Simulation summary

crystal, space group, method, calculated energy band gap [eV]
MnTe₃V, "P2₁/m, No. 11", HSE06, 0.00
Hf₂Nb₅Ta, "I4/mmm, No. 139", r2SCAN, 0.00